Computed values

At the rVV10 level, C3Br6 (space group P-1) shows a volume per atom of 25 A^3/atom.

According to DD-r2SCANH, triclinic C₁₄H₁₂O₈S₄ (space group P1̄) has a computed minimum direct energy gap of 2.774 eV.